Task: estimate the r2SCAN meta-GGA result for neutral antisite germanium on the magnesium sublattice (GeMg) in YbMgGe [Pnma] (24-atom supercell) (remark: doubtful).
Answer: electronic DOS in a window of about ±0.4 eV centered on the Fermi energy 4.437 states/eV per atom

Q: What does HSE06 hybrid DFT give for Fe substituting for Mn in BaMnRhP2 [I-4m2] (1 in 5)?
A: The electronic DOS in a window of about ±0.4 eV centered on the Fermi energy is 0.306 states/eV per atom.

Q: What does DFT (PBEsol) give for Pt substituting for Cu in YbPdCu4 [F-43m] (1 in 16)?
A: The electronic DOS in a window of about ±0.4 eV centered on the Fermi energy is 2.410 states/eV per atom.

Task: estimate the r2SCAN+SOC result for a neutral Pd vacancy (site 1 of 3) in CaPd6Cu6 [C2/m] (26-atom cell).
Answer: electronic DOS in a window of about ±0.4 eV centered on the Fermi energy 0.345 states/eV per atom

Q: What does AM05 give for LaY2Ni4Zn2 [C2/m]?
A: The electronic DOS in a window of about ±0.4 eV centered on the Fermi energy is 0.709 states/eV per atom.

Q: What does DFT (PBEsol) give for nitrogen on the carbon site (NC) (site 6 of 8) in Si3C4 [Imm2] (x_N = 6.25%)?
A: The electronic DOS in a window of about ±0.4 eV centered on the Fermi energy is 0.103 states/eV per atom.

Task: estimate the PBEsol+SOC result for UWC2 [Pnma].
Answer: electronic DOS in a window of about ±0.4 eV centered on the Fermi energy 0.960 states/eV per atom

Task: estimate the r2SCAN meta-GGA result for platinum on the palladium site (Pt_Pd) in Nb6VPd [I4/mmm] (1 out of 4).
Answer: electronic DOS in a window of about ±0.4 eV centered on the Fermi energy 0.973 states/eV per atom

Q: What does HSE06 hybrid DFT give for bromine on the selenium site (BrSe) (site 2 of 2) in La8GeSe4S3 [R-3m] (x_Br = 25%)?
A: The electronic DOS in a window of about ±0.4 eV centered on the Fermi energy is 0.328 states/eV per atom.

Q: What does DFT (PBEsol) give for palladium on the antimony site (PdSb) in famatinite (Cu3SbS4) (1 out of 4)?
A: The electronic DOS in a window of about ±0.4 eV centered on the Fermi energy is 0.405 states/eV per atom.

Task: estimate the r2SCAN-L result for RhAgP2O8 [C2/m].
Answer: electronic DOS in a window of about ±0.4 eV centered on the Fermi energy 0.476 states/eV per atom, spin polarization near the Fermi level -12.00 % and largest local spin magnetic moment μ_spin 0.323 μB

Q: What does BEEF-vdW give for Ti5Ga2Sn [Fmmm]?
A: The electronic DOS in a window of about ±0.4 eV centered on the Fermi energy is 1.252 states/eV per atom.

Task: estimate the DFT (PBEsol) result for neutral antisite zinc on the iridium sublattice (ZnIr) in ZnIrF6 [R-3] (32-atom supercell).
Answer: electronic DOS in a window of about ±0.4 eV centered on the Fermi energy 0.421 states/eV per atom, spin polarization near the Fermi level -70.04 %, total spin magnetic moment of the cell 5 μB and largest local spin magnetic moment μ_spin 0.805 μB

Task: estimate the r2SCAN-L result for a neutral palladium self-interstitial (Pd_i) in MnPt4PdAs [P4/mmm] (28-atom supercell).
Answer: electronic DOS in a window of about ±0.4 eV centered on the Fermi energy 0.404 states/eV per atom, spin polarization near the Fermi level 25.95 %, total spin magnetic moment of the cell 17.76 μB and largest local spin magnetic moment μ_spin 4.096 μB

Q: What does MS-B86bl give for Zr substituting for Y in YCo2Ga2 [Cmme] (1 in 6)?
A: The electronic DOS in a window of about ±0.4 eV centered on the Fermi energy is 0.678 states/eV per atom.

Q: What does HSE06 hybrid DFT give for a neutral Si vacancy (site 1 of 2) in Cu2Si [P-62m] (27-atom cell)?
A: The electronic DOS in a window of about ±0.4 eV centered on the Fermi energy is 0.199 states/eV per atom.